According to r2SCAN+rVV10, the band of the Si-F stretch of F bonded to Si (the lower in wavenumber of 2 such; one mode per cell) on α-quartz SiO2(0001) with 9.7 F per nm² (in-plane cell area of 1.4 nm²) (remark: such values missed their lab check in r2SCAN+rVV10) has a harmonic vibrational wavenumber ν̃ of 934 cm⁻¹.
According to PBEsol at r2SCAN's lattice, Si-site P neighboring Si-site Ti in β-Si3N4 (charge 0, C1 symmetry, local vibrational mode: the only one, mainly a stretch of N-P) (remark: may lie within the host's longitudinal optical band) has an ω_harm of 1137 cm⁻¹.
According to HSE06 at r2SCAN's lattice, substitutional Bi neighboring the N interstitial in Si (charge +2, Cs symmetry, local vibrational mode: the highest of 3) has a harmonic wavenumber for a supercell of 64 lattice sites with single-k-point sampling of 891 cm⁻¹.
At the rev-vdW-DF2 level, the band of the rock of CH3 bonded to Si (mixed with the antisymmetric Si-C stretch of CH3 bonded to Si; the 2nd highest in wavenumber of 3 such; 2 modes per cell) at the reacting site after the step O-H* + SiMe3(NMe2) → O-SiMe3* + HNMe2 on fully OH-covered Si-face 4H-SiC(0001) surface (one OH on each surface Si) (in-plane cell area of 1.0 nm²) (remark: an idealized termination; the product may have lower forms) shows an intensity-weighted band center in the harmonic approximation of 752 cm⁻¹.
At the rev-vdW-DF2 level, the band of the bend of OH bonded to two Hf (the highest in wavenumber of 5 such; 2 modes per cell) at the reacting site after the step (O)2HfCl2* + H2O → (O)2HfCl(OH)* + HCl (earlier: HfCl4 binds at O-H and loses Cl as HCl, then the grafted group loses Cl as HCl to another O-H) on hydroxylated m-HfO2(-111) surface (OH coverage: 2.3 nm⁻² terminal, 2.3 nm⁻² bridging) (in-plane cell area of 1.3 nm²) (remark: such values missed their lab check in r2SCAN+rVV10; the product may have lower forms) shows an intensity-weighted band center in the harmonic approximation of 1067 cm⁻¹.